Simulation summary

## ilmenite MgTiO₃
r²SCAN, with faces that a learned potential relaxed and DFT didn't results
energy of formation of a 5 nm nanocrystal based on surface slabs optimised with an ML potential instead of DFT: -3.127 eV/atom

## RbK2Tl2In2I7 [I4/mmm], interstitial H
r²SCAN, against HSE06's band edges results
defect acceptor level above the valence band edge: 0.94 eV
depth ΔE of the deepest defect level from the closer of E_c and E_v: 0.94 eV
E_f(H_i⁺) at the VBM referenced to H₂(g): 1.00 eV